DFT results

non-crystalline InGaZnO4, O atom (bonded to 2 In and 2 Zn; 3.26 Å from the defect) at an O vacancy holding two H (charge +2; as one H on metal and a hydroxyl; the missing O was bonded to 2 In, 1 Ga and 1 Zn; nearest metals Ga at 2.0 Å, In at 2.2 Å, Zn at 2.5 Å, In at 2.5 Å and Zn at 3.2 Å) by LAK on r2SCAN geometries (remark: such values missed their lab check; a learned potential made the glass) => NQCC C_Q for ¹⁷O 2.24 MHz
amorphous phase of In-Ga-Zn-O with 2:1:3 cation stoichiometry, O atom (bonded to 2 In and 2 Zn; 2.32 Å from the defect) at interstitial H (charge -1; as a hydroxyl; nearest metals Zn at 2.4 Å, Zn at 2.6 Å, In at 2.7 Å, In at 2.7 Å and Zn at 2.8 Å) by LAK on r2SCAN geometries (remark: such values missed their lab check; a learned potential made the glass; it may ionize in a larger cell; metals trap two of the electrons, and in HSE06 such forms are almost never as stable as charge +1; includes a lasting rearrangement of the glass) => NQCC C_Q for ¹⁷O 2.59 MHz
amorphous In-Ga-Zn oxide (In:Ga:Zn = 4:1:1), O atom (bonded to 3 In; 3.41 Å from the defect) at interstitial H (charge -1; as a hydroxyl; nearest metals Ga at 2.4 Å, In at 2.6 Å, In at 2.7 Å, In at 2.8 Å and In at 3.2 Å) by LAK on r2SCAN geometries (remark: such values missed their lab check; a learned potential made the glass; metals trap two of the electrons, and in HSE06 such forms are almost never as stable as charge +1; includes a lasting rearrangement of the glass) => NQCC C_Q for ¹⁷O 3.80 MHz
amorphous phase of In-Ga-Zn-O with 5:1:6 cation stoichiometry, O atom (neighbours Zn at 2.00 Å (which has 4 O), In at 2.08 Å (5 O), Zn at 2.10 Å (4 O), In at 2.13 Å (6 O); 3.52 Å from the defect) at interstitial H (charge -1; as H on metal; nearest metals Zn at 1.7 Å, In at 2.0 Å, In at 2.6 Å, Zn at 3.0 Å and Ga at 3.1 Å) by LAK on r2SCAN geometries (remark: such values missed their lab check; a learned potential made the glass; usually not the lowest form at this charge) => NQCC C_Q for ¹⁷O 3.08 MHz, EFG asymmetry parameter η 0.46